Computed values

[HSE06] TlDySe2 [R-3m, #166] (remark: without spin-orbit coupling): assured complexity factor of the holes in HSE06 = 1.1, assured density-of-states mass of the holes in HSE06 = 0.28 mₑ, complexity factor of the electrons in HSE06 = 6.9, electron mass in HSE06, in the lightest direction = 0.54 mₑ, electron mass in HSE06, in the heaviest direction = 1.16 mₑ, least vertical distance from the electrons' band to the next, near its edge, in HSE06 = 0.01 eV
[HSE06] NaSbSe2 [R-3m, #166]: assured complexity factor of the holes in HSE06 = 8.6, assured density-of-states mass of the holes in HSE06 = 3.29 mₑ, complexity factor of the electrons in HSE06 = 1.4, electron mass in HSE06, in the lightest direction = 0.15 mₑ, electron mass in HSE06, in the heaviest direction = 1.04 mₑ, least vertical distance from the electrons' band to the next, near its edge, in HSE06 = 1.14 eV
[HSE06] Tl6Ge2O7 [P-3, #147]: assured complexity factor of the holes in HSE06 = 2.1, assured density-of-states mass of the holes in HSE06 = 1.85 mₑ, complexity factor of the electrons in HSE06 = 1.1, electron mass in HSE06, in the lightest direction = 0.33 mₑ, electron mass in HSE06, in the heaviest direction = 0.81 mₑ, least vertical distance from the electrons' band to the next, near its edge, in HSE06 = 0.33 eV
[HSE06] NaZnP [P4/nmm, #129]: assured complexity factor of the holes in HSE06 = 4.9, assured density-of-states mass of the holes in HSE06 = 1.37 mₑ, complexity factor of the electrons in HSE06 = 2.1, electron mass in HSE06, in the lightest direction = 0.19 mₑ, electron mass in HSE06, in the heaviest direction = 3.41 mₑ, least vertical distance from the electrons' band to the next, near its edge, in HSE06 = 0.16 eV
[HSE06] LiZnInAsP [P3m1, #156]: assured complexity factor of the holes in HSE06 = 1.0, assured density-of-states mass of the holes in HSE06 = 0.45 mₑ, complexity factor of the electrons in HSE06 = 0.9, electron mass in HSE06, in the lightest direction = 0.10 mₑ, electron mass in HSE06, in the heaviest direction = 0.15 mₑ, least vertical distance from the electrons' band to the next, near its edge, in HSE06 = 0.73 eV